Simulation summary

When SrAg2SeS in I4cm, no. 108 is calculated with r2SCAN+rVV10, the mass per unit volume is 5.47 g cm⁻³.

When ScCoNi in Imma, no. 74 is calculated with r2SCAN, the mass per unit volume is 6.66 g cm⁻³.